Simulation summary

tetragonal Cd4Te2SeS (I-4) was studied in r2SCAN+rVV10, where its volume equals 30.4 Å³/atom.